First-principles data

Q: What does RPBE on r²SCAN geometries give for the Hf PKA in HfO$_2$ (baddeleyite-type P2_1/c (a < b < c, β = 99°), 7-fold coordinated by O, 192 atoms, T = 0 K, PKA direction ~3° from a bond line, directed away from the bonded atom, 16° from the direction toward a bonded neighbour, 68° from c, passing 0.6 Å from the O atom 2.1 Å ahead, one run at E$_{PKA}$ = 61.6 eV) (remark: not checked against measurements)?
A: The trajectory's peak potential energy above that of the defect-free crystal is 42.29 eV.